beta-Si3N4 (space group P63/m), Pb on Si's site, charge 0
functional: r2SCAN meta-GGA
remark: such values missed their lab check
initial-state N 1s BE shift vs. the perfect crystal (avg. of 3 atoms, 2.0 Å from defect center): -0.03 eV
initial-state chemical shift of the nitrogen 1s binding energy for one atom 2.1 Å from the centre of the defect, referenced to the perfect lattice: -0.24 eV
initial-state chemical shift of the nitrogen 1s binding energy for one atom 2.9 Å from the centre of the defect, referenced to the perfect lattice: 0.40 eV
initial-state Si 2p BE shift vs. the perfect crystal (avg. of 2 atoms, 3.0 Å from defect center): -0.14 eV
initial-state Si 2p BE shift vs. the perfect crystal (avg. of 3 atoms, 3.1 Å from defect center): -0.06 eV
initial-state Si 2p BE shift vs. the perfect crystal (avg. of 3 atoms, 3.2 Å from defect center): -0.19 eV

GaN, As-on-N substitution next to a P-on-N substitution, q = +2
functional: r2SCAN meta-GGA
remark: such values missed their lab check
initial-state N 1s BE shift vs. the perfect crystal (avg. of 2 atoms, 2.9 Å from defect center): 0.55 eV
initial-state N 1s BE shift vs. the perfect crystal (avg. of 2 atoms, 3.1 Å from defect center): 0.92 eV
initial-state chemical shift of the nitrogen 1s binding energy for one atom 3.5 Å from the centre of the defect, referenced to the perfect lattice: 0.62 eV
initial-state chemical shift of the nitrogen 1s binding energy for one atom 3.6 Å from the centre of the defect, referenced to the perfect lattice: 0.60 eV
initial-state chemical shift of the nitrogen 1s binding energy for one atom 3.7 Å from the centre of the defect, referenced to the perfect lattice: 0.71 eV
initial-state chemical shift of the nitrogen 1s binding energy for one atom 4.7 Å from the centre of the defect, referenced to the perfect lattice: 0.97 eV

AlN, Os-on-Al substitution, q = +1
functional: r2SCAN meta-GGA
remark: such values missed their lab check
initial-state N 1s BE shift vs. the perfect crystal (avg. of 3 atoms, 2.0 Å from defect center): 1.54 eV
initial-state chemical shift of the nitrogen 1s binding energy for one atom 2.1 Å from the centre of the defect, referenced to the perfect lattice: 1.24 eV
initial-state chemical shift of the nitrogen 1s binding energy for one atom 2.7 Å from the centre of the defect, referenced to the perfect lattice: 1.13 eV

Si$_2$N$_2$O (space group #36), O antisite on the N site next to a Si-site vacancy, q = +1
functional: r2SCAN meta-GGA
remark: such values missed their lab check
initial-state chemical shift of the nitrogen 1s binding energy for one atom 4.4 Å from the centre of the defect, referenced to the perfect lattice: 0.97 eV